{"formula": "Sr4NiPdCu2", "sg": "Pmm2, No. 25", "xc": "r2SCAN meta-GGA", "net spin moment [μB/atom]": 0.0}
{"formula": "NbSCl", "sg": "R3m, No. 160", "xc": "PBE+D3", "net spin moment [μB/atom]": 0.0}
{"formula": "Hg3AsSe4I", "sg": "P6_3mc, No. 186", "xc": "r2SCAN+rVV10", "net spin moment [μB/atom]": 0.0}
{"formula": "Na3Sm2(BO3)3", "sg": "Ima2, No. 46", "xc": "r2SCAN meta-GGA", "remark": "4f moments left out", "net spin moment [μB/atom]": 0.0}